Calculated properties

* double perovskite Cs2AgInF6 (Fm-3m): r2SCAN meta-GGA nearest-neighbour bond length d(In–F) 2.09 angstrom, nearest-neighbour bond length d(Ag–F) 2.44 angstrom, nearest-neighbour bond length d(Cs–F) 3.21 angstrom